Calculated properties

r2SCAN+rVV10 run on CaY2Te4 in Pnma finished: enthalpy of formation = -1.57 eV/atom
r2SCAN run on Hf2InN in P63/mmc, (10-10) surface finished: surface formation energy = 1.52 J/m^2
r2SCAN+rVV10 run on Ba2Mg(BO3)2 in R-3m finished: shear modulus of elasticity = 31 GPa, Young's modulus of elasticity = 85 GPa
r2SCAN run on TbNi2Si2 in I4/mmm, #139 finished: shear modulus of elasticity = 78 GPa, Young's modulus of elasticity = 199 GPa
r2SCAN run on LiMgB15C3N12 in R-3, #148 finished: enthalpy of formation = -1.06 eV/atom
DD-RSH-CAM with spin-orbit coupling run on alpha-NbO(PO4) finished: calculated band gap Eg = 6.45 eV
r2SCAN run on Ti4Ge3 in I-43d, #220 finished: shear modulus of elasticity = 78 GPa, Young's modulus of elasticity = 196 GPa
r2SCAN+U+rVV10 run on Na2Cu(SO4)2 in P-1, #2 (remark: the magnetic order is undecided) finished: net magnetization = 0.08 μB/atom
r2SCAN run on CsBaSr2Mg7Al9N16 in P1, #1, (1 0 0) facet (remark: may be polar) finished: surface formation energy = 1.44 J/m^2
r2SCAN run on CdCN2 in R-3m finished: enthalpy of formation = -0.02 eV/atom
r2SCAN+rVV10 run on BiAl(BO3)2 in R-3 finished: incompressibility = 176 GPa
r2SCAN run on Hf2CuB3 in P-3m1, (0001) surface finished: work function φ = 3.48 eV
r2SCAN+rVV10 run on CuNbF8 in P21 finished: enthalpy of formation = -2.68 eV/atom
r2SCAN run on Ni6ZnGa5 in P-3m1, #164 finished: incompressibility = 175 GPa
PBEsol run on W3CoGa2C in Fd-3m, #227 finished: enthalpy of formation = -0.13 eV/atom
r2SCAN+U run on La2Mg36O39 in P-4m2, #115 finished: mean atomic volume = 10.0 A^3/atom
r2SCAN run on β-PbO finished: ρ = 9.04 g cm⁻³, ΔE vs. competing phases = 10 meV per atom, cohesive energy Ec = 4.04 eV/atom; vs experiment: density 9.64 g/cm³ (massicot (orthorhombic)), cohesive energy 3.4134 eV per atom (yellow, 0 K)
r2SCAN run on MnNi2CdSn in P3m1, #156 finished: enthalpy of formation = -0.11 eV/atom
r2SCAN run on Ba3C12O2 in P-3m1, #164 finished: incompressibility = 89 GPa
HSE06 run on B-Nb2O5 in C2/c finished: calculated minimum vertical gap between the valence and conduction bands = 4.16 eV; vs experiment: Nb2O5 (orthorhombic, Pbam): band gap 3.5 eV
r2SCAN run on LiYGe in F-43m, #216, elements: metals finished: lowest antisite pair formation energy = 1.50 eV
r2SCAN run on Li3Zn4NbS8 in P2, #3, (1 2 0) facet finished: surface formation energy = 0.46 J/m^2
r2SCAN run on GaAl3As4 in P-43m finished: incompressibility = 75 GPa
PBEsol run on ErRh3Be2 in Imma, #74, (2 1 1) facet finished: work function φ = 4.47 eV
HSE06 run on CaLu2O4 in Pnma finished: calculated minimum vertical gap between the valence and conduction bands = 5.35 eV, calculated fundamental gap including spin–orbit effects = 5.32 eV
a learned potential (on structures that it relaxed and DFT didn't) run on Rb6Ta5V5O28 in Cm, ion: Cu, by: interstitial, directions: 1 finished: MLIP migration barrier of interstitial Cu along the lowest-energy path = 3.11 eV
r2SCAN run on AcNi2B2C in I4/mmm, #139 finished: ρ = 8.50 g cm⁻³, ΔE vs. competing phases = 61 meV per atom, cohesive energy Ec = 5.83 eV/atom, D(EF) = 0.34 per eV per atom
r2SCAN run on alpha-Zn2V2O7 in C2/c finished: net magnetization = 0.00 μB/atom
r2SCAN run on RhIrSi2 in P2_1/m, #11 finished: net magnetization = 0.00 μB/atom
r2SCAN run on ZrGe in Fm-3m, #225 finished: mean energy for a set of vacant lattice sites = 2.88 eV
the Wannier-Mott model (on r2SCAN's masses and permittivity) run on chalcopyrite BeGeAs2 (remark: by the Wannier-Mott model) finished: calculated exciton binding energy included in the optical gap = 0.03 eV
r2SCAN+rVV10 run on Sn5Se6 in C2/m, #12 finished: ρ = 5.96 g cm⁻³, ΔE vs. competing phases = 46 meV per atom, cohesive energy Ec = 3.47 eV/atom, D(EF) = 0.33 per eV per atom